| Compound | Case | Method | Minimum interatomic separation between In and H [angstrom] | Indium–phosphorus distance [angstrom] |
|---|---|---|---|---|
| gaseous InH3(PMe3)⁺ | doublet, in loosely held pieces, cation of: trihydrido(trimethylphosphine)indium | ωB97X-D3(BJ) | 1.734 | 2.593 |